DFT results

[r²SCAN+rVV10] Tl2SrTe2O6 in #12: hole mass (normal to the ab plane) = 0.57 m_e, hole mass (along b) = 1.1 m_e, hole mass (along a) = 3.2 m_e
[DFT (r2SCAN)] KTl4F5 in I4/m: hole mass (in the ab plane) = 1.6 m_e, hole mass (along c) = 1.1 m_e
[DFT (r2SCAN)] AgNa3O2 in #72: hole mass (along c) = 0.44 m_e, hole mass (along a) = 1.4 m_e, hole mass (along b) = 3.5 m_e
[DFT (r2SCAN)] BiSbO3 in #15: hole mass (along b) = 0.94 m_e, hole mass (along [101]) = 1.1 m_e, hole mass (at 2° from [10−1]) = 4.2 m_e
[r²SCAN+U] VAmSi2O7 in #5: hole mass (at 24° from [101]) = 6.8 m_e, hole mass (along b) = 9.9 m_e, hole mass (at 3° from [10−1]) = 12 m_e
[DFT (r2SCAN)] Rb2Pu(BO3)2 in R-3m: hole mass (in the ab plane) = 1.5 m_e
[DFT (r2SCAN)] olivine Mg2SiO4: hole mass (along a) = 1.7 m_e, hole mass (along b) = 2.1 m_e, hole mass (along c) = 6.1 m_e
[r²SCAN+rVV10] YCsGeS4 in #11: hole mass (along b) = 0.42 m_e, hole mass (along a) = 7.7 m_e
[r²SCAN+rVV10] AuAg2PSe4 in #82: hole mass (in the ab plane) = 0.67 m_e, hole mass (along c) = 1.3 m_e
[r²SCAN+rVV10] Hf3Rb4S14 in #15: hole mass (at 18° from the normal to the bc plane) = 0.50 m_e, hole mass (at 18° from c) = 4.2 m_e, hole mass (along b) = 12 m_e
[DFT (r2SCAN)] In2Zn5S8 in #119: hole mass (in the ab plane) = 1.2 m_e, hole mass (along c) = 1.1 m_e
[r²SCAN+rVV10] CoTeBr in #160: hole mass (in the ab plane) = 2.3 m_e, hole mass (along c) = 9.2 m_e